r²SCAN gives the (303̄1) face of InMgSc (P6̄2m, No. 189) an electron work function of 3.9 eV.
r2SCAN+rVV10 predicts that Gd₆Zn₂₃ (Fm3̄m, No. 225) has an elongation of the Wulff shape of 1, an ECS flatness of 1, a mean surface energy of the equilibrium morphology of 1.467 J/m2, an E_f of a 5 nm nanoparticle of -0.144 eV per atom and a sphericity (Wulff construction) of 0.98.
HSE06+D3 predicts that ZrS2 (P-3m1) has an average volume per atom of 21 Å³ per atom.
r²SCAN gives the (100) face of O₆SrV₂ (Pnma, No. 62) a γ_surf of 0.6 J/m2.
r²SCAN predicts that In₅Ni₂Sc₄ (P2/m, No. 10) has a net spin moment of 0.0 Bohr magnetons per atom.
r2SCAN+rVV10 predicts that LaPdGa6 (P4/mmm) has a net spin moment of 0.0 Bohr magnetons per atom.
HSE06 predicts that Hg3Cd8MnTe12 (P1) has a calculated VBM–CBM gap of 1.3 eV.
r2SCAN+rVV10 gives Sr2Al2SiO7 (P21) a crystal density of 3.82 g/cm^3, an energy relative to competing phases of -9 meV/atom and a crystal binding energy relative to isolated atoms of 6.39 eV per atom.
r²SCAN predicts that the (103) face of Ba₃Ca₂O₁₂SrW₂ (P1, No. 1) has a γ_surf of 1.1 J/m2.
r²SCAN gives the (100) face of Pd₅Se₂ (C2/c, No. 15) a γ_surf of 0.6 J/m2.
r2SCAN+rVV10 predicts that MoSn₁₅Te₁₆ (Im3̄m, No. 229) has a G of 29 GPa and an E of 72 GPa.
RPBE gives the (10-11) surface of hexagonal Pd2Ge (P-62m) a γ_surf of 1.0 J/m2.